Calculated properties

crystal, symmetry, system, functional, V/N [A^3/atom]
V2SiGe, Fm-3m, at 12 GPa, PET-MAD-S 1.6 (machine-learned potential), 12.6